InGaZnO₄ (amorphous, quench rate = 270 K/ps), O atom (bonded to 3 Ga; 3.04 Å from the defect) at interstitial H (charge -1; as H on metal; nearest metals Zn at 1.6 Å, In at 2.1 Å, Ga at 2.3 Å, Ga at 2.9 Å and Ga at 3.0 Å); r²SCAN (remark: not checked against measurements; a learned potential made the glass; usually not the lowest form at this charge; without the cell's charged background, about 0.2 eV higher per unit of positive charge; with the core hole its sign may differ); initial-state O 1s binding-energy shift (relative to its element's mean in the defect-free film): 0.21 eV; initial-state O 1s binding-energy shift (relative to the same atom without the defect): 0.11 eV
the aqueous equilibrium [Ga(H2O)6]³⁺ + HO2⁻ ⇌ [Ga(HO2)(H2O)5]²⁺ + H2O, ligand, in any protonation state: peroxide; r2SCAN-D4/SMD//B3LYP-D4 with 12 explicit outer waters (remark: the same calculation in ωB97M-V/SMD missed its lab check; the method's mean absolute error on like measurements is 1.9 log units); log10 of the binding constant at 25 °C: 7.8
orthorhombic RuSb (Pnma), geometry optimized at the r²SCAN level, axis convention b < a < c; r2SCAN+SOC; mean Fermi velocity: 3.49 ×10⁵ m/s
ZrO₂ in the tetragonal P42/nmc phase with 12.5% scandium and 12.5% niobium substitution on the cation sublattice, stress-free, Zr₂₄Sc₄Nb₄O₆₄ SQS supercell, one configuration; r2SCAN+rVV10; effective coordination number of Sc: 6.6; mean bond length of Sc: 2.167 Å; effective coordination number of Zr: 6.7; mean bond length of Zr: 2.151 Å; effective coordination number of Nb: 4.6; mean bond length of Nb: 1.941 Å
isolated Si_ad on θ-TaN(0001) (clean, Ta termination); rev-vdW-DF2 (remark: not checked against measurements); adsorption energy from the free atom (negative if bound): -5.420 eV
surface reaction N₂H₄(ads) → 2 NH₂(ads) on Mo(110) with (CH₃)₃CN preadsorbed at a coverage of 1.7 nm⁻², surface cell area 1.75 nm²; rev-vdW-DF2 (remark: this method missed its lab check on clean surfaces' barriers); activation barrier from the adsorbed reactant: 0.23 eV; reverse activation barrier from the separately adsorbed products: 2.99 eV
hydroxylated m-HfO₂(1̄11) slab with 2.3 singly coordinated and 2.3 bridge-bonded OH groups per nm² of surface, surface O atom (bonded to Hf, and to Hf of the adsorbate; accepting an H bond from O; 0.1 Å above the adsorbate-free surface's top heavy atom) beside the adsorbed product of the step O-Hf(MeCp)2(OMe)* + H2O → O-Hf(MeCp)2(OH)* + MeOH (earlier: Hf(MeCp)2Me(OMe) binds at O-H and loses Me as CH4), surface coverage 0.76 nm⁻²; r2SCAN ΔSCF on r2SCAN+rVV10 geometries (remark: its lab check passed, but had no case like this; the product may have lower forms); core-level O 1s binding energy (from the vacuum level of the adsorbate-free surface, calibrated to one measured line): 534.70 eV; core-level O 1s binding-energy shift (relative to the substrate's own line): -0.51 eV; initial-state part of the O 1s shift (relative to the substrate's own line): -0.46 eV; final-state (screening) part of the O 1s shift (relative to the substrate's own line): -0.05 eV
CH₃CN* → CH₃C* + N* on Al/Ni-terminated NiAl(110); rev-vdW-DF2 (remark: this method missed its lab check); activation barrier from the adsorbed reactant: 1.52 eV; energy of the transition state relative to the gas-phase reactant: 0.40 eV
hydrolytic cleavage of the Si-O bond in aqueous Si(CH₃)(OH)₂-OSi(OH)₃ (a cluster representing a low-k OSG dielectric), pure water, 3 explicit water molecules added, via the associative pathway; LC-ωPBE-D3(BJ)/SMD//B3LYP-D4 (remark: this method missed its lab check); Gibbs energy of the reactant complex relative to the separated reactants (25 °C): 5.2 kJ/mol; Gibbs energy of the intermediate relative to the separated reactants (adduct, 25 °C): 100.5 kJ/mol; Gibbs energy of the product complex relative to the separated reactants (25 °C): 24.7 kJ/mol
hydroxylated rutile SnO₂(110) with 4.7 terminal OH and 4.7 bridging OH per nm², reaction O-H* + Sn(NMe2)4 → O-Sn(NMe2)3* + HNMe2 (first ligand exchange), 1.29 nm² surface cell; r2SCAN+rVV10 (remark: sensitive to the slab's thickness); zero-point correction to the activation barrier (from the adsorbed state): -0.02 eV; zero-point correction to the transition-state energy (relative to the separated reactants): 0.02 eV; zero-point correction to the adsorption energy before reaction: 0.04 eV
initially bare bixbyite In2O3(111), after replacing 3.4 O per nm² by S, 1.78 nm² surface cell; r2SCAN+rVV10 (remark: from a provisional projection); mean ICOHP of the intact back bonds to O before the modification (surface In bonded to 1 S of the added atoms): -3.51 eV; mean ICOHP of the intact back bonds to O after the modification (surface In bonded to 1 S of the added atoms): -3.52 eV
Y-doped tetragonal (P42/nmc) ZrO₂ with Y on 6.25% of cation sites and compensating vacancies on 1.56% of O sites, epitaxial constraint: polar phase (001), biaxial strain -3%, orientation of lowest energy for this phase, 1 SQS, Zr₃₀Y₂O₆₃; GGA-PBEsol (remark: not checked against measurements); mean optical permittivity: 5.50